Simulation summary

amorphous InGaZnO4 (cooled at 3 K/ps), O atom (bonded to 2 Ga and 2 Zn; 3.10 Å from the defect) at an O vacancy holding two H (charge +2; as one H on metal and a hydroxyl; the missing O was bonded to 1 In, 1 Ga and 1 Zn; nearest metals In at 2.0 Å, Ga at 2.0 Å, Zn at 2.5 Å, Zn at 2.9 Å and Ga at 2.9 Å) | DFT-r2SCAN (remark: not checked against measurements; a learned potential made the glass; without the cell's charged background, about 0.2 eV higher per unit of positive charge; with the core hole its sign may differ) | initial-state ΔBE(O 1s) vs. the O mean in the defect-free film: 0.06 eV | initial-state ΔBE(O 1s) vs. the same atom without the defect: 0.02 eV